First-principles data

SiGe (space group I-4m2), at 2 GPa
functional: GFN1-xTB (tight binding)
DOS within ~0.2 eV of EF: 0.432 states/eV per atom
⟨vF⟩: 10.36 10⁵ m/s
ΔH relative to the wurtzite (B4) phase: 343.8 meV/atom

PbVN2 (space group R-3m), at 4 GPa
functional: GGA-PBEsol
remark: doubtful
DOS within ~0.2 eV of EF: 0.358 states/eV per atom

half-Heusler MnCoSb (space group F-43m)
functional: GGA-PBEsol
DOS within ~0.2 eV of EF: 0.582 states/eV per atom
⟨vF⟩: 3.285 10⁵ m/s
spin polarization around the Fermi energy: 91.04 %
max. atomic spin moment ms: 3.100 μ_B

NbWMo2 (space group P2/m), -2% isotropic strain within the (001) plane
functional: revTPSS
DOS within ~0.2 eV of EF: 0.463 states/eV per atom
⟨vF⟩: 7.457 10⁵ m/s
energy difference ΔE with respect to the unstrained lattice: 18.04 meV/atom
average of the two in-plane principal stresses (tension taken as positive): -9.063 GPa